Calculations on interstitial He in RuO2 in P42/mnm (most stable site, He next to 6 O and 2 Ru, He taken from He gas) with PBEsol on rescaled r²SCAN geometries (remark: not checked against measurements; run without spin, though r2SCAN would give the crystal moments) yield a solution energy (without zero-point energy) of 2.09 eV and a solution energy (with zero-point energy from r2SCAN) of 2.20 eV.

With r2SCAN, we obtain for Zr on W's site next to a vacancy of W in W in Im-3m (in the lowest form on its migration path) (remark: the same calculation in PBEsol missed its lab check) a lowest principal value of the elastic dipole (positive if it expands the crystal) of -6.6 eV, a middle principal value of the elastic dipole (positive if it expands the crystal) of 0.6 eV and a highest principal value of the elastic dipole (positive if it expands the crystal) of 0.6 eV.

With a collision-limit estimate on PBE0-D3(BJ), we obtain for the gas-phase reaction [Sc(OMe)3]2 → 2 Sc(OMe)3 (remark: not checked against measurements) a log10 of an upper bound on the high-pressure rate constant in s⁻¹ (200 °C) of -7.7, a log10 of an upper bound on the high-pressure rate constant in s⁻¹ (300 °C) of -2.9 and a log10 of an upper bound on the high-pressure rate constant in s⁻¹ (400 °C) of 0.5.

With RPBE ΔSCF on r²SCAN+rVV10 geometries, we obtain for a C atom (bonded to 3 H and N; one of 6 alike) of intact adsorbed ZrCp(NMe2)3 on pristine NiSi(010) in the Pnma setting with b as the smallest lattice parameter (coverage 0.44 per nm²) (remark: not checked against measurements; the thin slab distorts; the surface is metastable, as it has a lower form; partly dissociated, with a bond stretched by over 18%; a charge-transfer final state, so the main line may lie higher) a core-level C 1s binding-energy shift (relative to C bonded to 3 H and N in gaseous ZrCp(NMe2)3, after adding the adsorbate-free surface's work function) of -0.11 eV.